DFT results

SG4 predicts that Ca6La3Al2GaN3 [C2/m] (remark: doubtful: it includes the strain energy of another functional's geometry) has an E<sub>mix</sub> (ref. Ca<sub>2</sub>LaAlN and Ca<sub>2</sub>LaGaN, both P4/mmm) of 0.398 meV atom⁻¹.